Computed values

## CsCl-type PtAl
PBEsol results
incompressibility: 203 GPa